Simulation summary

[LAK on r2SCAN geometries] amorphous In-Ga-Zn-O (In:Ga:Zn = 1:3:6), O atom (bonded to 1 In, 1 Ga and 2 Zn; 3.31 Å from the defect) at an O vacancy holding one H (charge +1; as H on metal; the missing O was bonded to 4 Zn; nearest metals Zn at 1.8 Å, Zn at 2.1 Å, Zn at 2.7 Å, Zn at 2.8 Å and Ga at 3.5 Å) (remark: such values missed their lab check; a learned potential made the glass): quadrupole coupling C_Q of ¹⁷O = -3.48 MHz
[LAK on r2SCAN geometries] amorphous In-Ga-Zn oxide (In:Ga:Zn = 1:4:1), O atom (bonded to 1 In and 2 Ga; 2.90 Å from the defect) at an O vacancy (charge +2; the missing O was bonded to 3 Ga; nearest metals Ga at 1.6 Å, Ga at 2.3 Å, Ga at 3.0 Å, Ga at 3.2 Å and Ga at 3.3 Å) (remark: such values missed their lab check; a learned potential made the glass; includes a lasting rearrangement of the glass): quadrupole coupling C_Q of ¹⁷O = 4.42 MHz
[r2SCAN meta-GGA] a-InGaO (In:Ga = 1:5), O atom (bonded to 1 In and 2 Ga at 1.85 to 2.12 Å), quenched structure 7, no defects (remark: such values missed their lab check; a learned potential made the glass): quadrupole coupling C_Q of ¹⁷O = 5.67 MHz, field-gradient asymmetry η = 0.40
[HSE06 on r2SCAN geometries] a-InZnO (In:Zn = 1:3), O atom (bonded to 4 Zn; 3.52 Å from the defect) at an O vacancy (charge +2; the missing O was bonded to 1 In and 3 Zn; nearest metals Zn at 2.2 Å, Zn at 2.2 Å, In at 2.6 Å, Zn at 2.6 Å and Zn at 3.5 Å) (remark: such values missed their lab check; a learned potential made the glass): quadrupole coupling C_Q of ¹⁷O = 2.58 MHz
[HSE06 on r2SCAN geometries] amorphous In-Ga-Zn-O (In:Ga:Zn = 2:3:1), O atom (bonded to 1 In and 2 Ga at 1.84 to 2.15 Å) (the lower in coupling of 2 such), quenched structure 7, no defects (remark: such values missed their lab check; a learned potential made the glass): quadrupole coupling C_Q of ¹⁷O = 4.50 MHz
[HSE06 on r2SCAN geometries] a-InGaO (In:Ga = 1:1), O atom (bonded to 1 In and 2 Ga; 3.35 Å from the defect) at interstitial H (charge +1; as a hydroxyl; nearest metals Ga at 2.3 Å, Ga at 2.4 Å, Ga at 2.7 Å, Ga at 2.8 Å and In at 2.9 Å) (remark: such values missed their lab check; a learned potential made the glass): quadrupole coupling C_Q of ¹⁷O = 5.58 MHz
[HSE06 on r2SCAN geometries] amorphous In-Ga-Zn-O (In:Ga:Zn = 1:1:2), O atom (bonded to 2 Ga at 1.79 to 1.80 Å), quenched structure 7, no defects (remark: such values missed their lab check; a learned potential made the glass; the sign means little, as η is near 1): quadrupole coupling C_Q of ¹⁷O = 4.67 MHz
[HSE06 on r2SCAN geometries] amorphous In-Zn oxide (In:Zn = 1:5), O atom (bonded to 2 In and 1 Zn; 3.10 Å from the defect) at an O vacancy holding one H (charge +1; as H on metal; the missing O was bonded to 2 In and 2 Zn; nearest metals Zn at 1.9 Å, In at 2.2 Å, In at 2.4 Å, Zn at 2.7 Å and Zn at 3.6 Å) (remark: such values missed their lab check; a learned potential made the glass): quadrupole coupling C_Q of ¹⁷O = 5.03 MHz